Simulation summary

HSE06 hybrid DFT run on (100) Ni6 Sn1 Te2 surface [I4mm], slab thickness = 7.5 Å finished: work function Φ = 4.56 eV
DD-r2SCANH run on Ag1 K1 Mg1 Se2 [C2/m], Zn_Mg, substitution level 1/6 finished: computed largest gap near E_F = 3.320 eV, computed E_gap (HOMO-LUMO) = 3.320 eV